Computed values

| Formula | Symmetry | System | Theory | Remark | Electron band mass [mₑ] |
|---|---|---|---|---|---|
| BaO6SrTi2 | Pm | -3% uniaxial strain along [100] | revTPSS | - | 0.62 |
| AsSb3Se3 | R3m | -2.4% uniaxial strain along [1-100] | r2SCAN+rVV10 | doubtful | 1.76 |
| BiNbO7Y2 | Imma | - | DFT-PBE | - | 0.76 |
| CdZnSc4O8 | F-43m | on the lattice of CdZnIn4O8 | DFT-PBEsol | - | 0.35 |
| Al2O6SrTi | P4/mmm | - | DFT-PBEsol | - | 0.86 |
| GeZrO4 | P-4m2 | - | WC | - | 0.26 |
| Al2BGaN4 | P3m1 | - | DFT-PBEsol | - | 0.38 |
| AsSe3Tl3 | R3m | - | DFT-r2SCAN | - | 0.34 |
| AlInO3 | R3c | - | DFT-PBEsol | - | 0.29 |
| cotunnite-type CaF2 | - | -3% uniaxial strain along [010] | PBEsol+D3(BJ) | - | 0.57 |
| GaO3Sc | P3m1 | - | DFT-PBEsol | - | 0.38 |
| HfO2 | Pca21 | +1.5% shear strain between [100] and [010] | DFT-PBEsol | - | 1.84 |